Calculations on a Zn atom (bonded to 4 O; 3.56 Å from the defect) at an O vacancy holding one H (charge -1; as H on metal; the missing O was bonded to 1 In and 3 Zn; nearest metals Zn at 1.6 Å, Zn at 1.9 Å, In at 2.1 Å, Zn at 2.5 Å and Zn at 3.1 Å) in In-Zn-O in the amorphous phase (In:Zn at. ratio 1:5) with r²SCAN (remark: not checked against measurements; a learned potential made the glass; it may ionize in a larger cell; metals trap two of the electrons, and in HSE06 such forms are almost never as stable as charge +1; without the cell's charged background, about 0.2 eV higher per unit of positive charge; with the core hole its sign may differ) yield an initial-state Zn 1s binding energy relative to the average for zinc in the defect-free film of -0.31 eV and a defect-induced initial-state shift in the Zn 1s binding energy of the same atom of -0.04 eV.
With r²SCAN, we obtain for a Zn atom (bonded to 4 O; 3.53 Å from the defect) at an O vacancy holding one H (charge +1; as H on metal; the missing O was bonded to 3 In; nearest metals In at 1.7 Å, In at 2.0 Å, In at 3.3 Å, Zn at 3.5 Å and In at 3.6 Å) in amorphous In-Zn oxide (In:Zn = 2:1) (remark: not checked against measurements; a learned potential made the glass; includes a lasting rearrangement of the glass; without the cell's charged background, about 0.2 eV higher per unit of positive charge; with the core hole its sign may differ) an initial-state Zn 1s binding energy relative to the average for zinc in the defect-free film of 0.10 eV and a defect-induced initial-state shift in the Zn 1s binding energy of the same atom of -0.21 eV.